Formula & Symmetry & Theory & Result \\
\hline
barium tantalum sulfide (Ba$_{11}$Ta$_{6}$S$_{26}$) & P1 & r2SCAN+rVV10 & 24 component of the elastic stiffness tensor in Voigt notation -2.2 GPa; 25 component of the elastic stiffness tensor in Voigt notation -0.5 GPa; 26 component of the elastic stiffness tensor in Voigt notation -2.0 GPa; 34 component of the elastic stiffness tensor in Voigt notation -2.4 GPa; 35 component of the elastic stiffness tensor in Voigt notation -3.2 GPa; 36 component of the elastic stiffness tensor in Voigt notation -1.1 GPa \\
lithium bismuth plutonium oxide (Li$_{2}$BiPuO$_{6}$) & R$\bar{3}$ & r2SCAN+U & formation energy per atom -2.06 eV atom⁻¹ \\